{"formula": "InGa2P2Sb", "sg": "Imm2, #44", "xc": "DFT-PBEsol", "N(E) within ~0.2 eV of E_F [states/eV per atom]": 0.016}
{"formula": "Mn2Co4GeSb", "sg": "R-3m", "case": "-3% biaxial strain in the (0001) plane", "xc": "DFT (LDA)", "remark": "doubtful", "N(E) within ~0.2 eV of E_F [states/eV per atom]": 0.809, "degree of spin polarisation around E_F [%]": -27.23, "strain energy [meV/atom]": 26.23}
{"formula": "BaSb2", "sg": "P21/m", "case": "-1.5% uniaxial strain along [010]", "xc": "DFT-PBEsol", "remark": "doubtful", "N(E) within ~0.2 eV of E_F [states/eV per atom]": 0.138}
{"formula": "PbGdV2O5", "sg": "P4/mmm, #123", "xc": "DFT-PBEsol", "remark": "doubtful", "N(E) within ~0.2 eV of E_F [states/eV per atom]": 0.567, "degree of spin polarisation around E_F [%]": -49.41, "largest local magnetic moment (spin contribution) [μB]": 6.691}
{"formula": "WCrO6", "sg": "P4/mmm, #123", "xc": "SCAN", "N(E) within ~0.2 eV of E_F [states/eV per atom]": 0.392}
{"formula": "TiTaNb2N4", "sg": "P3m1, #156", "case": "(0001) biaxial strain, ε_∥ = +3%, ε_⊥ = 0", "xc": "DFT-PBEsol", "N(E) within ~0.2 eV of E_F [states/eV per atom]": 0.320, "strain energy [meV/atom]": 43.85, "mean in-plane normal stress in the tension-positive convention [GPa]": 21.50}
{"formula": "Na3Sb", "sg": "Pmm2, #25", "case": "under uniaxial strain of +2.4% in the [010] direction, other dimensions fixed", "xc": "DFT-PBEsol", "remark": "doubtful", "N(E) within ~0.2 eV of E_F [states/eV per atom]": 0.217, "Fermi-surface average of v_F [10⁵ m/s]": 6.597, "strain energy [meV/atom]": 1.954}
{"formula": "NbW2S5Se", "case": "two-dimensional (2D) nanosheet, -1.5% uniaxial strain along the shortest lattice vector", "xc": "DFT-PBE", "N(E) within ~0.2 eV of E_F [states/eV per atom]": 0.387, "strain energy [meV/atom]": 2.957, "σ_2D (uniaxial, tensile positive) [N/m]": -1.907}
{"formula": "CoFe2", "sg": "Fmmm, #69", "case": "(001) biaxial strain, ε_∥ = -3%, ε_⊥ = 0", "xc": "DFT-PBE", "remark": "doubtful", "N(E) within ~0.2 eV of E_F [states/eV per atom]": 0.687}
{"formula": "C16 Zr2Ni", "sg": "I4/mcm", "case": "-1.5% biaxial strain in the (100) plane", "xc": "DFT-r2SCAN", "N(E) within ~0.2 eV of E_F [states/eV per atom]": 0.945, "strain energy [meV/atom]": 2.994, "mean in-plane normal stress in the tension-positive convention [GPa]": -1.700}
{"formula": "La2FeAlO6", "sg": "P4/mmm, #123", "xc": "DFT-PBE", "N(E) within ~0.2 eV of E_F [states/eV per atom]": 0.261, "degree of spin polarisation around E_F [%]": -57.66, "largest local magnetic moment (spin contribution) [μB]": 2.204}
{"formula": "rock salt VN", "sg": "Fm-3m, #225", "xc": "DFT-PBE", "N(E) within ~0.2 eV of E_F [states/eV per atom]": 0.830, "Fermi-surface average of v_F [10⁵ m/s]": 4.449}
{"formula": "B4N3As", "sg": "Pmm2, #25", "xc": "DFT (LDA)", "N(E) within ~0.2 eV of E_F [states/eV per atom]": 0.046}
{"formula": "BaSrPd4P4", "sg": "C2/m, #12", "xc": "DFT-PBE", "N(E) within ~0.2 eV of E_F [states/eV per atom]": 0.406}
{"formula": "RbCuScN2", "sg": "P-4m2, #115", "case": "uniaxial [100] strain of +3%", "xc": "DFT-PBEsol", "N(E) within ~0.2 eV of E_F [states/eV per atom]": 0.656, "largest local magnetic moment (spin contribution) [μB]": 0.000, "strain energy [meV/atom]": 2.866, "tension-positive uniaxial stress [GPa]": 1.935}
{"formula": "B2 RuTi", "xc": "DFT-PBEsol", "N(E) within ~0.2 eV of E_F [states/eV per atom]": 0.253, "Fermi-surface average of v_F [10⁵ m/s]": 7.476, "modulus of rigidity (Hill average) [GPa]": 112.8, "modulus of elasticity (Hill average) [GPa]": 291.5, "stiffness matrix element C11 [GPa]": 439.9, "stiffness matrix element C12 [GPa]": 131.3}
{"formula": "CuO", "sg": "P42/mmc", "case": "-4.5% biaxial strain in the (001) plane, other dimensions held", "xc": "optB86b-vdW", "N(E) within ~0.2 eV of E_F [states/eV per atom]": 0.576, "Fermi-surface average of v_F [10⁵ m/s]": 2.880}
{"formula": "TiSSe", "case": "sheet, on the lattice of MoSSe", "xc": "DFT (LDA)", "N(E) within ~0.2 eV of E_F [states/eV per atom]": 0.472}
{"formula": "VMoN2", "sg": "P-6m2, #187", "case": "lattice parameters set to NbMoN2 values", "xc": "revTPSS", "N(E) within ~0.2 eV of E_F [states/eV per atom]": 0.703}
{"formula": "Fe4Co3Ni", "sg": "I4/mmm, #139", "case": "(100) plane strained biaxially by -2.4%", "xc": "DFT-PBE", "N(E) within ~0.2 eV of E_F [states/eV per atom]": 1.019, "degree of spin polarisation around E_F [%]": -70.70, "largest local magnetic moment (spin contribution) [μB]": 2.739, "strain energy [meV/atom]": 15.65, "mean in-plane normal stress in the tension-positive convention [GPa]": -9.516}
{"formula": "WTi3CN3", "sg": "P3m1, #156", "case": "under uniaxial strain of +1.5% in the [11-20] direction, other dimensions fixed", "xc": "DFT-PBE", "N(E) within ~0.2 eV of E_F [states/eV per atom]": 0.684, "strain energy [meV/atom]": 3.437, "tension-positive uniaxial stress [GPa]": 7.157}
{"formula": "TiN", "case": "(110) plane strained biaxially by +1%", "xc": "DFT (LDA)", "N(E) within ~0.2 eV of E_F [states/eV per atom]": 0.414, "Fermi-surface average of v_F [10⁵ m/s]": 7.119}
{"formula": "CrMnP2S6", "sg": "C2, #5", "xc": "DFT-r2SCAN", "N(E) within ~0.2 eV of E_F [states/eV per atom]": 0.308, "degree of spin polarisation around E_F [%]": 42.41, "largest local magnetic moment (spin contribution) [μB]": 4.117}
{"formula": "LaAs", "sg": "P6_3/mmc, #194", "case": "at a pressure of 1 GPa", "xc": "DFT-PBEsol", "remark": "doubtful", "N(E) within ~0.2 eV of E_F [states/eV per atom]": 0.099}
{"formula": "TaWSi2C4", "sg": "P3m1, #156", "case": "(0001) biaxial strain, ε_∥ = -2.4%, ε_⊥ = 0", "xc": "DFT-r2SCAN", "N(E) within ~0.2 eV of E_F [states/eV per atom]": 0.365, "strain energy [meV/atom]": 23.44, "mean in-plane normal stress in the tension-positive convention [GPa]": -13.59}
{"formula": "Hf2P3I3", "sg": "Pm", "case": "-0.8% biaxial strain in the (001) plane", "xc": "PBE+D3(BJ)", "N(E) within ~0.2 eV of E_F [states/eV per atom]": 0.207, "strain energy [meV/atom]": 0.945, "mean in-plane normal stress in the tension-positive convention [GPa]": -0.663}
{"formula": "CoAl", "sg": "P-6m2, #187", "xc": "rSCAN", "N(E) within ~0.2 eV of E_F [states/eV per atom]": 0.496, "Fermi-surface average of v_F [10⁵ m/s]": 5.189, "degree of spin polarisation around E_F [%]": -43.05, "largest local magnetic moment (spin contribution) [μB]": 1.044}
{"formula": "AsMn2SbO6", "sg": "R3m, #160", "case": "(0001) plane strained biaxially by +3%", "xc": "DFT-PBE", "N(E) within ~0.2 eV of E_F [states/eV per atom]": 0.160, "degree of spin polarisation around E_F [%]": 100, "largest local magnetic moment (spin contribution) [μB]": 3.756, "mean in-plane normal stress in the tension-positive convention [GPa]": 6.432}
{"formula": "Si2CGe", "sg": "P-4m2", "case": "-3% uniaxial strain along [100]", "xc": "DFT (LDA)", "N(E) within ~0.2 eV of E_F [states/eV per atom]": 0.178, "Fermi-surface average of v_F [10⁵ m/s]": 7.004}
{"formula": "ordered InP0.5Sb0.5", "sg": "R3m, #160", "case": "under uniaxial strain of +1.5% in the [0001] direction, other dimensions fixed", "xc": "vdW-DF-cx", "N(E) within ~0.2 eV of E_F [states/eV per atom]": 0.053, "strain energy [meV/atom]": 1.982, "tension-positive uniaxial stress [GPa]": 1.354}
{"formula": "Sn4C3Ge", "sg": "P3m1, #156", "case": "uniaxial [0001] strain of +1.5%", "xc": "rev-vdW-DF2", "N(E) within ~0.2 eV of E_F [states/eV per atom]": 0.267}
{"formula": "rock-salt ZrN", "sg": "Fm-3m", "xc": "PW91", "N(E) within ~0.2 eV of E_F [states/eV per atom]": 0.335, "Fermi-surface average of v_F [10⁵ m/s]": 10.14}